crystal; symmetry; functional; remark; result
BiSb5Te9; Cm, No. 8; r2SCAN+rVV10; doubtful: the gap is so narrow that the bands may be crossed or inverted; calculated bandgap energy 0.10 eV
AuNiBi2; P-3m1, No. 164; MACE-MPA-0 (machine-learned potential); without LO-TO splitting; highest-frequency Γ mode without LO–TO splitting 161 cm⁻¹